DFT results

AlCl3 (space group C2/m) by HSEsol -> calculated band gap 6.9 eV